First-principles data

K6Pb2O5 (space group P-1, triclinic), (101) slab, outermost layer KPbO, subsurface O, from the bulk band edges | HSE06 hybrid DFT | ionization potential 4.04 eV